Calculated properties

Hf2GaAs3 (space group P-4m2) by PBEsol => electronic DOS in a window of about ±0.2 eV centered on the Fermi energy 0.324 states/eV per atom, modulus of rigidity (Hill average) 71.90 GPa, isotropic Young's modulus in the Voigt–Reuss–Hill (VRH) scheme 180.4 GPa, elastic tensor component C11 221.3 GPa, elastic tensor component C12 69.60 GPa, elastic tensor component C13 72.11 GPa